Simulation summary

formula, space group, system, functional, remark, result
RuVO4, "P2_1/c, #14", +2% isotropic strain within the (001) plane, DFT (LDA), -, N(E) within ~0.4 eV of E_F 0.861 states/eV per atom
CuCo6, Cmcm, -, DFT (PBE), -, N(E) within ~0.4 eV of E_F 1.031 states/eV per atom; spin polarisation near the Fermi level -68.17 %; maximum atom-resolved spin moment 1.740 μ_B
VCoSi, "Pnma, #62", -1% isotropic strain within the (100) plane, DFT (PBE), -, N(E) within ~0.4 eV of E_F 0.760 states/eV per atom; strain energy 3.092 meV/atom; mean biaxial stress (tension positive) -4.049 GPa
IrCo7Si4, "Pmm2, #25", -, WC, -, N(E) within ~0.4 eV of E_F 0.964 states/eV per atom; spin polarisation near the Fermi level -3.55 %; maximum atom-resolved spin moment 0.194 μ_B
ordered Ta0.5Nb0.5P, "P-6, #174", -, DFT (PBE), -, N(E) within ~0.4 eV of E_F 0.392 states/eV per atom
Ti6CN5, "C2/m, #12", +0.75% isotropic strain within the (100) plane, DFT (PBE), -, N(E) within ~0.4 eV of E_F 0.379 states/eV per atom; strain energy 1.823 meV/atom; mean biaxial stress (tension positive) 4.090 GPa
Fe2OF3, "Cmcm, #63", -, SCAN, not the ground state; doubtful, N(E) within ~0.4 eV of E_F 0.526 states/eV per atom; spin polarisation near the Fermi level -99.97 %
α-manganese telluride, -, NM calculation, DFT (PBEsol), -, N(E) within ~0.4 eV of E_F 1.135 states/eV per atom; total energy relative to the ferromagnetically initialized calculation 138.3 meV per Mn atom